Computed values

PtNi2Al3 [Fmm2] was studied in DFT-PBEsol, where its electronic density of states near the Fermi level (within about 0.2 eV) equals 0.396 states/eV per atom.
Within PBE+D3(BJ), hexagonal WMoO2S2 [P-6m2] (-1% biaxial strain in the (0001) plane) is found to have an electronic density of states near the Fermi level (within about 0.2 eV) of 0.105 states/eV per atom, an energy difference ΔE with respect to the unstrained lattice of 4.374 meV atom⁻¹ and an average in-plane stress (tensile positive) of -4.594 GPa.
Within PW91, hexagonal SiGe [P63/mmc] is found to have an electronic density of states near the Fermi level (within about 0.2 eV) of 0.376 states/eV per atom, a mean Fermi speed of 11.13 10⁵ m/s, a Hill-averaged shear modulus G_H of 25.93 GPa, an isotropic Young's modulus in the Voigt–Reuss–Hill (VRH) scheme of 69.33 GPa, a ΔE (vs. I-4m2 phase) of 346.5 meV atom⁻¹ and a Poisson's ratio (Voigt–Reuss–Hill average) of 0.337.
Sr2MnReSb4 [I-4m2] (on the lattice of Sr2MnReBi4) was studied in DFT-PBE, where its electronic density of states near the Fermi level (within about 0.2 eV) equals 0.528 states/eV per atom, its spin polarization near E_F equals -20.49 % and its highest spin moment of any atom equals 3.326 Bohr magnetons.
Within PBE+D3(BJ), tetragonal GeCuPF [P4/mmm] is found to have an electronic density of states near the Fermi level (within about 0.2 eV) of 0.164 states/eV per atom and a mean Fermi speed of 10.85 10⁵ m/s.
Within DFT-PBEsol, orthorhombic titanium tantalum silicide TiTaSi4 [Amm2] (+0.75% biaxial strain in the (001) plane) is found to have an electronic density of states near the Fermi level (within about 0.2 eV) of 0.432 states/eV per atom, an energy difference ΔE with respect to the unstrained lattice of 1.460 meV atom⁻¹ and an average in-plane stress (tensile positive) of 2.302 GPa.
Fe3Co3Ga2 [R-3m] was studied in DFT-PBE (remark: not the ground state; doubtful), where its electronic density of states near the Fermi level (within about 0.2 eV) equals 1.062 states/eV per atom, its spin polarization near E_F equals -21.81 % and its highest spin moment of any atom equals 2.628 Bohr magnetons.
Within PW91, cubic titanium monosilicide (TiSi) [Fm-3m] is found to have an electronic density of states near the Fermi level (within about 0.2 eV) of 0.300 states/eV per atom and a mean Fermi speed of 3.418 10⁵ m/s.
In2BiBr [Imm2] (+0.75% biaxial strain in the (001) plane) was studied in DFT-PBE, where its electronic density of states near the Fermi level (within about 0.2 eV) equals 0.311 states/eV per atom and its mean Fermi speed equals 6.755 10⁵ m/s.
tetragonal strontium niobium titanium oxide Sr2NbTiO6 [P4/mmm] (+3% biaxial strain in the (110) plane, other dimensions held) was studied in DFT-PBEsol (remark: doubtful: the k-mesh, or the interpolation on it, may be too coarse), where its electronic density of states near the Fermi level (within about 0.2 eV) equals 0.209 states/eV per atom.
Within rev-vdW-DF2, orthorhombic bismuth ruthenium iron oxide Bi2RuFeO6 [Pmm2] (+0.5% biaxial strain in the (100) plane) (remark: doubtful) is found to have an electronic density of states near the Fermi level (within about 0.2 eV) of 0.383 states/eV per atom, a spin polarization near E_F of -61.89 %, a highest spin moment of any atom of 3.510 Bohr magnetons, an energy difference ΔE with respect to the unstrained lattice of 0.131 meV atom⁻¹ and an average in-plane stress (tensile positive) of 0.548 GPa.
hexagonal BaTl2 intermetallic [P63/mmc] was studied in RPBE (remark: doubtful), where its electronic density of states near the Fermi level (within about 0.2 eV) equals 0.326 states/eV per atom.
Within r2SCAN+rVV10, Cu2NI [P-4m2] is found to have an electronic density of states near the Fermi level (within about 0.2 eV) of 0.667 states/eV per atom and a mean Fermi speed of 3.127 10⁵ m/s.
monoclinic Co4SiGe3 [Pm] (on the lattice of Pt4SiGe3) was studied in optB88-vdW, where its electronic density of states near the Fermi level (within about 0.2 eV) equals 0.882 states/eV per atom.
fcc Fe [Fm-3m] was studied in AM05 (remark: not the ground state), where its electronic density of states near the Fermi level (within about 0.2 eV) equals 1.778 states/eV per atom, its mean Fermi speed equals 3.531 10⁵ m/s, its spin polarization near E_F equals -6.94 % and its highest spin moment of any atom equals 0.485 Bohr magnetons. Experimentally, it has an ordered moment of 0.7 μB (γ, for Fe, neutron diffraction).
hexagonal ZrTi2 intermetallic [P6/mmm] was studied in DFT-r2SCAN, where its electronic density of states near the Fermi level (within about 0.2 eV) equals 0.952 states/eV per atom and its mean Fermi speed equals 2.513 10⁵ m/s.